Simulation summary

At the HSE06 level, ordered KLi2As0.5P0.5 (Pmm2, orthorhombic) shows a computed E_gap of 1.5 eV. At the r2SCAN level, Co4RuAl5 (P4/mmm, tetragonal) shows a mean Bader basin volume V_Bader of Co of 17.8 Å3, a mean Bader basin volume V_Bader of Ru of 21.4 Å3 and a mean Bader basin volume V_Bader of Al of 5.1 Å3. According to r2SCAN, La3Pt2Cu2Ge4 (Immm, orthorhombic) has an ε2 at 0.5 eV excluding the intraband (Drude) term of 68, an ε2 at 0.75 eV excluding the intraband (Drude) term of 36, an ε2 at 1 eV excluding the intraband (Drude) term of 22, an ε2 at 1.25 eV excluding the intraband (Drude) term of 19, an ε2 at 1.5 eV excluding the intraband (Drude) term of 17 and an ε2 at 2 eV excluding the intraband (Drude) term of 12. At the r²SCAN+rVV10 level, Na4BaBr6 (Cmcm) shows an average volume per atom of 28 Å³/atom. According to HSE06, Rb2ZnNp3O12 (C2/m, monoclinic) has a computed direct gap Eg^dir of 2.90 eV. At the r²SCAN+rVV10 level, BaAsN (P-6m2, hexagonal) shows a ΔEf of -0.9 eV/atom. At the HSE06 level, Cs3DyF6 (C2/m, monoclinic) (remark: 4f levels left out) shows a computed direct gap Eg^dir of 8.20 eV. According to r2SCAN, PtAuGe3 (C2/m, monoclinic) has a density of states at the Fermi level with spin-orbit coupling of 0.36 per eV per atom. According to r²SCAN+rVV10, RbNaAgP (P21/m, monoclinic) has an average volume per atom of 27 Å³/atom. At the r²SCAN+rVV10 level, PbTe (I4/mmm) shows a lead electric field gradient (Vzz) of -23.9 ×10²¹ V/m², a ηQ(Pb) of 0.00, a tellurium electric field gradient (Vzz) of 3.52 ×10²¹ V/m² and a ηQ(Te) of 0.00. According to r2SCAN, Ti4GeSi7 (P-1) has a Si 3p orbital occupancy per atom of 2.8 and a Si 3p-band center vs. EF (occupied states) of -4.52 eV. According to r²SCAN+rVV10, LaGaP (C2/m, monoclinic) has a wavelength of the dip in reflectivity of 610 nm and a reflectance R(λ_dip) of 26 %. According to r2SCAN, NaPt2Se3 (P63mc) has a 11 component of the elastic stiffness tensor in Voigt notation of 96.2 GPa, a 12 component of the elastic stiffness tensor in Voigt notation of 35.6 GPa, a 13 component of the elastic stiffness tensor in Voigt notation of 21.1 GPa, a 33 component of the elastic stiffness tensor in Voigt notation of 34.1 GPa and a 44 component of the elastic stiffness tensor in Voigt notation of 9.0 GPa. According to r2SCAN, AgAsSe (P21, monoclinic) has a CIE 1976 lightness of 68, a CIELAB a* (+ red, − green) of 2, a b* of -5 and a CIELAB chroma C* of 5. According to r2SCAN, PrMn2Ge2 (I4/mmm, tetragonal) has a net magnetisation without the 4f contribution of 0.00 μB per formula unit. At the HSE06 level, cesium hexachlorocerate(IV) (P-3m1, trigonal) shows a computed direct gap Eg^dir of 3.21 eV and a computed band-gap energy (incl. SOC) of 3.13 eV. At the r2SCAN level, Sc3Ni8Pd (R3m, rhombohedral) shows a palladium electric field gradient (Vzz) of 0.35 ×10²¹ V/m², a ηQ(Pd) of 0.00, a magnitude of e²qQ/h at the Pd site of 5.58 MHz and a highest-frequency Pd NQR line of 1.68 MHz. At the r2SCAN level, CuHgPtO4 (Imma, orthorhombic) shows a net magnetization of 0.0 μB per atom. According to r2SCAN, Sr3Ni4Cu2P6 (Immm, orthorhombic) has a magnitude of e²qQ/h at the Cu site of 11.6 MHz and a highest-frequency Cu NQR line of 6.41 MHz. At the r2SCAN level, Ag3Zn6Al (P21/m, monoclinic) shows an intraband plasma frequency of 6.59 eV, a Fermi-surface rms average of vF of 10.4 ×10⁵ m/s, a ρ0 × λ of 12.4 ×10⁻¹⁶ Ω m², a smallest principal plasma frequency of 6.46 eV, a maximum plasma frequency of 6.75 eV and a resistivity–mean free path product along the best axis of 12.2 ×10⁻¹⁶ Ω m². At the r2SCAN level, SrVCoAs2 (I-4m2, tetragonal) shows an unscreened Drude plasma frequency ħω_p of 2.12 eV, a lowest principal unscreened plasma frequency of 0.99 eV, a lowest plasmon excitation energy of 15.39 eV, a solar-weighted absorptance of an optically thick sample of 62 %, a light transmittance τv of a 10 nm layer of 38 % and a hyperbolic bandwidth of 0.00 eV. At the r2SCAN level, Zr2Nb4Au3C3 (C2/c, monoclinic) shows a Zr 4d orbital occupancy per atom of 2.8, a Zr 4d-band center vs. EF (occupied states) of -2.83 eV, a Nb 4d orbital occupancy per atom of 4.1, a Nb 4d-band center vs. EF (occupied states) of -3.08 eV, an Au 5d orbital occupancy per atom of 9.5 and an Au 5d-band center vs. EF (occupied states) of -4.84 eV. According to r2SCAN, AcAg2Ge2 (I4/mmm, tetragonal) has a Ge 4s orbital occupancy per atom of 1.4, a Ge 4s-band center vs. EF (occupied states) of -8.79 eV, a Ge 4p orbital occupancy per atom of 3.1 and a Ge 4p-band center vs. EF (occupied states) of -2.98 eV. According to r2SCAN, Hf2AuGa3 (Cm, monoclinic) (remark: metallic, and in good metals electrons carry most of the heat) has a bulk/shear modulus ratio of 2.68, a longitudinal speed of sound of 4.08 km/s, a vt of 2.04 km/s, an average acoustic velocity of 2.28 km/s, a θD of 262 K and a κ_min of 0.67 W/(m·K).